{"compound": "W2TeSeS2", "space_group": "P3m1", "method": "r²SCAN+rVV10 shifted to the HSE06 gap", "lowest photon energy with direct absorption coefficient α_dir ≥ 10 μm⁻¹ [eV]": 1.77, "direct absorption coefficient at 589 nm [per μm]": 20, "ideal solar cell efficiency for a 0.5 μm thick absorber with direct absorption only [%]": 0.8}
{"compound": "MgInF3", "space_group": "Pm-3m", "method": "r²SCAN shifted to the HSE06 gap", "lowest photon energy with direct absorption coefficient α_dir ≥ 10 μm⁻¹ [eV]": 4.14, "direct absorption coefficient at 589 nm [per μm]": 0.00, "ideal solar cell efficiency for a 0.5 μm thick absorber with direct absorption only [%]": 0.0}